DFT results

WMoGeSi3 (Pm) (+2% biaxial strain in the (001) plane, other dimensions held) was studied in PBEsol, where its DOS within ~0.4 eV of EF equals 0.158 states/eV per atom, its E_strained − E_unstrained equals 16.72 meV atom⁻¹ and its average of the two in-plane principal stresses (tension taken as positive) equals 9.484 GPa.
Within r²SCAN, monoclinic SbNb2PO10 (Pm) is found to have a ρ_calc of 4.271 g/cm3, a mean NN distance of 1.779 angstrom, an a-axis lattice constant of 4.739 angstrom, a cell parameter along the b axis of 3.430 angstrom, a unit cell dimension c of 11.94 angstrom and a lattice parameter β (conventional cell) of 92.80 degrees.
Within PET-MAD-S 1.6 (machine-learned potential), tetragonal ordered Hf0.25Zr0.75C (P4/mmm) (-0.5% (001) biaxial strain) is found to have an E_strained − E_unstrained of 1.058 meV atom⁻¹ and an average of the two in-plane principal stresses (tension taken as positive) of -2.621 GPa.
trigonal GaBPAs (P3m1) was studied in PET-MAD-S 1.6 (machine-learned potential), where its cell volume per atom equals 16.8 Å^3/atom.
Within PBE, WC-type molybdenum mononitride is found to have a C13 of 217.5 GPa, a C33 of 726.2 GPa and a C44 of 117.0 GPa.
Within PBEsol, monoclinic Si8C7Ge (Pm) (under uniaxial strain of +0.75% in the [010] direction) is found to have an a-axis lattice constant of 5.523 angstrom, a cell parameter along the b axis of 3.158 angstrom, a unit cell dimension c of 10.49 angstrom, a ρ_calc of 3.461 g/cm3, a mean NN distance of 1.915 angstrom and a min. Ge–1NN distance of 2.190 angstrom.
Cu3Bi2 (P-3m1) was studied in PET-OMAD-S (machine-learned potential), where its ΔHf equals 0.11 eV/atom.
orthorhombic W3Cr3Ga2 (Pmm2) was studied in PET-OMat-S (machine-learned potential) (remark: without LO-TO splitting), where its top zone-centre optical mode equals 271 cm-1.
Within PBEsol, orthorhombic Ca2SnSb (Amm2) (+2.4% (010) biaxial strain) (remark: doubtful) is found to have an E_strained − E_unstrained of 7.537 meV atom⁻¹.
Within PBEsol, cubic cadmium sulfide (F-43m) (+1.5% (110) biaxial strain) is found to have a lowest optical-branch frequency at the BZ center (negative for an imaginary mode) of 226.3 cm-1.
monoclinic InAlO3 (C2/m) (under uniaxial strain of +1.5% in the [001] direction) was studied in WC (remark: doubtful), where its hole effective mass (harmonic mean over directions) equals 3.663 mₑ.
Within SCAN, monoclinic Cd4SSe2Te (Pm) is found to have an effective mass of electrons of 0.09 mₑ.